Formula & Symmetry & Case & Functional & Remark & Result \\
\hline
Sr$_2$AgCu$_3$P$_4$ & P$\bar{4}$m2, #115 & neutral silver self-interstitial ($\mathrm{Ag_{i}}$), 30-atom simulation cell & HSE12s & - & D(E) averaged from about 0.4 eV below to about 0.4 eV above E$_F$ 0.257 states/eV per atom \\
In$_4$GaP$_3$As$_2$ & Imm2, #44 & (100) face, thickness t = 6.2 Å & DFT (r2SCAN) & - & VBM depth below vacuum 5.37 eV \\
Hf$_3$TiS$_4$Se$_4$ & P$\bar{3}$m1, #164 & neutral selenium vacancy ($\mathrm{V_{Se}}$) (next to 3 Hf), 36-atom cell, μ$_i$ = μ$_i$(pure element) & DFT (r2SCAN) & doubtful: it includes the strain energy of another functional's geometry & ΔE$_f$ 3.81 eV \\
TaFe4Al3 & P4/mmm & (110) surface, 10.3 Å film & DFT (r2SCAN) & doubtful & D(E) averaged from about 0.2 eV below to about 0.2 eV above E$_F$ 0.595 states/eV per atom; near-E$_F$ spin polarization -20.56 %; largest atomic spin magnetic moment 2.600 Bohr magnetons \\